PBE gives ordered PbSe₀.₅Te₀.₅ [#156] a crystal density of 6.276 g/cm^3, an average nearest-neighbor distance ⟨dNN⟩ of 3.027 Å, an a-axis length of 5.374 Å, a lattice parameter c of 6.569 Å and an average distance from the Pb site to its 4 nearest neighbors of 3.097 Å.
PBEsol gives ordered Sn₀.₅Ge₂.₅Pb₂ [#44] a crystal density of 7.066 g/cm^3, an average nearest-neighbor distance ⟨dNN⟩ of 2.700 Å, an a-axis length of 4.435 Å, a cell length b of 22.14 Å, a lattice parameter c of 6.275 Å and an average distance from the Pb site to its 4 nearest neighbors of 2.727 Å.